Simulation summary

1. RhAu5 (space group C2/m, no. 12): N12 E_f 0.1 eV per atom
2. MgRuCuZn (space group Pmmm, no. 47), +1.2% biaxial strain parallel to (001): LDA electronic density of states near the Fermi level (within about 0.2 eV) 0.438 states/eV per atom, ⟨vF⟩ 4.261 10⁵ m/s, strain energy 3.109 meV per atom, average in-plane stress (tensile positive) 3.132 GPa
3. ZrVMo2N4 (space group P-1): r²SCAN average volume per atom 10 Å3/atom
4. AlBNP (space group C2/m, no. 12), at 15 GPa: vdW-DF2 reciprocal of the direction-averaged inverse hole effective mass 0.672 m_0
5. FeTi2S4 (space group Fd-3m), at 6 GPa: PET-OMat-S (machine-learned potential) average volume per atom 16 Å3/atom
6. U4ReOsAl6 (space group P-3m1, no. 164), +4.5% [0001] uniaxial strain, lateral dimensions fixed: PBEsol+SOC electronic density of states near the Fermi level (within about 0.4 eV) 1.749 states/eV per atom, largest local magnetic moment (spin contribution) 1.723 μB, magnitude of the largest atomic orbital magnetic moment 1.154 μB
7. ZnCu2Al2Se6 (space group P1, no. 1): r²SCAN calculated density 4.753 g/cm³, mean nearest-neighbour (NN) spacing 2.374 Å, a-axis length 6.728 Å, lattice parameter b 6.729 Å, lattice parameter c 7.451 Å, mean distance between the Se site and its first-shell neighbors 2.404 Å
8. Mn2CuAl2Ga (space group I4/mmm): GGA-PBEsol magnetization M 0.8 Bohr magnetons per atom
9. TiRu2RhAl2 (space group P4mm): SG4 average volume per atom 14 Å3/atom
10. Pb7STe6 (space group R-3m, no. 166): PET-OMAD-S (machine-learned potential) E_f -0.4 eV per atom
11. HgZn4S2Te3 (space group R3m, no. 160): GGA-PBEsol lowest optical phonon frequency at Γ (imaginary shown as negative) 19.17 cm⁻¹
12. Cd3ZnSe4 (space group P-43m): MS-PBEl average volume per atom 28 Å3/atom